Simulation summary

Fe5Si3 in P63/mcm / DFT-r2SCAN / electronic DOS in a window of about ±0.4 eV centered on the Fermi energy: 0.700 states/eV per atom / degree of spin polarisation around E_F: -61.60 % / largest on-site spin moment: 2.326 Bohr magnetons; vs measured: ordered moment 1.55 μB (D8_8 (Mn5Si3 type), for Fe, 0 K, 6g site)
ordered PtSSe0.6Te0.4 in P3m1, neutral V_Te (site 2 of 2), 45 atoms per supercell / rVV10 / electronic DOS in a window of about ±0.4 eV centered on the Fermi energy: 0.330 states/eV per atom
Nb5Te4 in I4/m / HSEsol / electronic DOS in a window of about ±0.4 eV centered on the Fermi energy: 0.437 states/eV per atom
AlCMo2 in R3m / optB88-vdW / electronic DOS in a window of about ±0.4 eV centered on the Fermi energy: 0.588 states/eV per atom
AuBi2Cu5Sn4 in P3m1 / DFT-HSE06 / electronic DOS in a window of about ±0.4 eV centered on the Fermi energy: 0.348 states/eV per atom
ordered MoAs0.5P0.5 in Pmc21 / optPBE-vdW / electronic DOS in a window of about ±0.4 eV centered on the Fermi energy: 0.668 states/eV per atom / formation energy referenced to the Pnma phases of MoAs and MoP: 22.34 meV per atom
Ag3CaGa2 in P6/mmm, neutral N_i, 36 atoms per supercell / N12 / electronic DOS in a window of about ±0.4 eV centered on the Fermi energy: 0.374 states/eV per atom
ε-dititanium nitride / HSE12s / electronic DOS in a window of about ±0.4 eV centered on the Fermi energy: 0.364 states/eV per atom
tantalum disulfide (TaS2) in R-3m, Zn_Ta, Zn doping level: 25% / HSE06+D3(BJ) / electronic DOS in a window of about ±0.4 eV centered on the Fermi energy: 0.387 states/eV per atom
Ba2MgAg3Sn4 in P-4m2, neutral N interstitial, 30-atom cell / SG4 / electronic DOS in a window of about ±0.4 eV centered on the Fermi energy: 0.436 states/eV per atom
Sb2SeY3 in P-3m1, S_Se, 1/4 substitution / r²SCAN+SOC / electronic DOS in a window of about ±0.4 eV centered on the Fermi energy: 0.293 states/eV per atom
CHfRuW in P-6m2, Re_W, 1/8 substitution / HSE12s / electronic DOS in a window of about ±0.4 eV centered on the Fermi energy: 0.424 states/eV per atom
Ge4MoNb in C2/m, Re_Mo, 1/6 substitution / DFT-PBEsol / electronic DOS in a window of about ±0.4 eV centered on the Fermi energy: 0.327 states/eV per atom
MAX-phase CGaV2, Ru_V, 1/16 substitution / DFT-PBEsol / electronic DOS in a window of about ±0.4 eV centered on the Fermi energy: 0.581 states/eV per atom
B2 CoTi, Au_Ti, 1/16 substitution / DFT-PBEsol / electronic DOS in a window of about ±0.4 eV centered on the Fermi energy: 1.038 states/eV per atom / degree of spin polarisation around E_F: 9.74 % / total spin magnetic moment of the cell: 6.796 Bohr magnetons / largest on-site spin moment: 0.686 Bohr magnetons
AsS2SeSn4 in P2/m / HSEsol / electronic DOS in a window of about ±0.4 eV centered on the Fermi energy: 0.307 states/eV per atom
Ba2LaCo2TaO8 in P4/mmm / DFT-PBEsol / electronic DOS in a window of about ±0.4 eV centered on the Fermi energy: 0.431 states/eV per atom / degree of spin polarisation around E_F: -74.73 % / largest on-site spin moment: 2.040 Bohr magnetons
epsilon-tantalum nitride in P-62m / mBEEF / electronic DOS in a window of about ±0.4 eV centered on the Fermi energy: 0.109 states/eV per atom
CMoNZr in P3, Sn_Zr (3-fold site), 1/9 substitution / DFT-HSE06 / electronic DOS in a window of about ±0.4 eV centered on the Fermi energy: 0.296 states/eV per atom
FeNiPd2 in P2/m / EV93 / electronic DOS in a window of about ±0.4 eV centered on the Fermi energy: 0.945 states/eV per atom / degree of spin polarisation around E_F: -64.56 % / largest on-site spin moment: 3.084 Bohr magnetons
As2IrLaRu in I-4m2 / DFT-r2SCAN / electronic DOS in a window of about ±0.4 eV centered on the Fermi energy: 0.496 states/eV per atom
AgNi6S8 in R-3, neutral V_S (next to 1 Ag and 3 Ni), 30 atoms per supercell / SOGGA / electronic DOS in a window of about ±0.4 eV centered on the Fermi energy: 0.606 states/eV per atom
Pd6S in P-31c / r²SCAN-L / electronic DOS in a window of about ±0.4 eV centered on the Fermi energy: 0.644 states/eV per atom
C2Hf4InTe in Amm2 / DFT-r2SCAN / electronic DOS in a window of about ±0.4 eV centered on the Fermi energy: 0.227 states/eV per atom
Y2Ni2Ga in Immm / DFT-r2SCAN / electronic DOS in a window of about ±0.4 eV centered on the Fermi energy: 0.698 states/eV per atom
HfPd6Sc in P63/mmc / DFT-PBEsol / electronic DOS in a window of about ±0.4 eV centered on the Fermi energy: 0.531 states/eV per atom
C7GeSi7W in Cm, long dopant–dopant distance / r²SCAN+SOC / electronic DOS in a window of about ±0.4 eV centered on the Fermi energy: 0.185 states/eV per atom
Zr3AlS in Cmcm, neutral Al-on-Zr antisite (15-fold site), 30-atom cell / r²SCAN+SOC / electronic DOS in a window of about ±0.4 eV centered on the Fermi energy: 0.595 states/eV per atom
Ta3Nb3W4Mo4 in Cmmm / DFT-HSE06 / electronic DOS in a window of about ±0.4 eV centered on the Fermi energy: 0.520 states/eV per atom / formation energy referenced to the Fmmm phases of Ta3W2Mo2 and Nb3W2Mo2: -1.132 meV per atom
indium bismuthide (InBi) in P4/nmm, Sc_In, 1/16 substitution / DFT-PBEsol / electronic DOS in a window of about ±0.4 eV centered on the Fermi energy: 0.422 states/eV per atom
S5SeTaW2 in Cm, P_S (site 3 of 3), P doping level: 5% / HSE12s / electronic DOS in a window of about ±0.4 eV centered on the Fermi energy: 0.326 states/eV per atom
Sr3HfV2O9 in P-3m1, neutral O vacancy (next to 2 V), 30-atom cell / DFT-HSE06 / electronic DOS in a window of about ±0.4 eV centered on the Fermi energy: 0.082 states/eV per atom / degree of spin polarisation around E_F: 99.95 % / total spin magnetic moment of the cell: 6 Bohr magnetons / largest on-site spin moment: 1.395 Bohr magnetons